First-principles data

Q: What does DFT (PBEsol) give for KLiTe in P4/nmm, tetragonal?
A: The lowest optical phonon frequency at Γ (imaginary shown as negative) is 68.41 cm⁻¹, the orientation-averaged phonon thermal conductivity at 300 K is 2.291 W m⁻¹ K⁻¹, the κ$_{L}$ perpendicular to c at 300 K is 2.745 W m⁻¹ K⁻¹, the κ$_{ph}$ ∥ c at 300 K is 1.382 W m⁻¹ K⁻¹ and the isotopically pure lattice thermal conductivity κ$_{pure}$ at 300 K, averaged over x, y and z is 2.383 W m⁻¹ K⁻¹.

Q: What does DFT (r2SCAN) give for Ir$_{2}$CoAl$_{3}$ in P4/mmm, tetragonal?
A: The lowest optical phonon frequency at Γ (imaginary shown as negative) is 101.7 cm⁻¹.